Calculated properties

Compound & Symmetry & System & Method & Remark & Resonant phonon-scattering frequency [THz] \\
\hline
4H-SiC & P6$_3$mc, #186 & B at an interstitial site, 4H polytype, charge +1 & HSE06 (partly with r2SCAN force constants) + T-matrix & not checked against measurements; the defect's scattering is probably a little low; a weak resonance can come from the cell's size; from a small supercell, whose images affect the defect strongly & 6.7 \\